Simulation summary

Q: What does r²SCAN give for Mg2ZrIn3 (space group Cmmm)?
A: The volume per atom is 21.7 Å3/atom.

Q: What does r²SCAN+rVV10 give for a Zr5Ge2Te2(100) slab (space group Cmce)?
A: The E_surf is 0.66 J m⁻².